Calculated properties

We ran PBEsol on V2WCrN2 [P4mm, no. 99] (on the lattice of Nb2WCrN2) (remark: doubtful) and found that its density of states within about 0.2 eV of the Fermi level is 0.671 states/eV per atom.
When InAlPSb [P3m1, no. 156] (-1% biaxial strain in the (11-20) plane) is calculated with rev-vdW-DF2, the calculated band gap is 0.00 eV.